First-principles data

When ordered AlAs0.6P0.4 (R3m) is calculated with r²SCAN, the directional harmonic mean hole mass ⟨1/mh*⟩⁻¹ is 0.318 m₀.